Computed values

* monoclinic hafnium dioxide, substitutional Tc on the Hf site, spin magnetic moments of 0 and 1 μB in charge states -3 and -4, respectively, metastable in charge state -3: DD-r2SCAN (remark: one charge is never the lowest (negative U); a lower electronic state was found; the host also self-traps holes; such values missed their lab check) vertical optical emission energy, defect to valence band, charge -4 before capture 3.25 eV, vertical photoionization energy for hole emission from charge state -3 5.40 eV